gaseous CF3C≡CH⁺, doublet, cation of: 3,3,3-trifluoropropyne by ωB97X-D3(BJ) -> net Hirshfeld charge on the CH fragment 0.50 e, lowest partial atomic charge (Hirshfeld) of any carbon not bound to hydrogen 0.21 e, maximum Hirshfeld charge q of an individual C atom lacking a bond to H 0.29 e, Hirshfeld atomic charge of each F 0.00 e, Hirshfeld N_α − N_β for the CH group 0.50, lowest Hirshfeld spin population on one C atom that bears no H 0.01
gaseous C2HF, name: fluoroacetylene by ωB97X-D3(BJ) -> net Hirshfeld charge on the CH fragment -0.04 e, net Hirshfeld charge on the carbon atom carrying no hydrogen atoms 0.03 e, Hirshfeld atomic charge of F 0.00 e